Computed values

A neutral magnesium-site vacancy (V_Mg) in YLa2MgO (P4/mmm) (40-atom cell) was studied in r2SCAN+SOC, where its density of states within about 0.4 eV of the Fermi energy equals 0.843 states/eV per atom.

Al4FeLa (001) (Pmma) (20.7 Å film) was studied in HSE06 hybrid DFT, where its calculated E_gap equals 0.00 eV.

Within HSE06 hybrid DFT, a neutral selenium-site vacancy (V_Se) (3-fold site) in Cr4SbSe8 (R-3m) (26-atom cell) is found to have a net spin magnetization integrated over the cell of 24 μB and a largest local magnetic moment (spin contribution) of 3.387 μB.

PtTa4 (P-1) was studied in SOGGA, where its density of states within about 0.4 eV of the Fermi energy equals 0.756 states/eV per atom.

Within GGA-PBEsol, In2Ag3Au4 (C2/m) is found to have a K0 of 127 GPa.

Lead incorporated on the magnesium sublattice (Pb_Mg) in InTi4MgC2 (P-6m2) (1 in 4) was studied in AM05 (remark: doubtful: it includes the strain energy of another functional's geometry), where its substitution energy E_sub equals -1.32 eV.

Within DFT-LDA, NiNb (101) (P4/mmm) (13.2 Å film) is found to have a calculated E_gap of 0.00 eV.

Within HSE06 hybrid DFT, Al3Co (100) (P42/mnm) (6.2 Å film) (remark: doubtful: it includes the strain energy of another functional's geometry) is found to have a surface formation energy of 2.11 J/m2.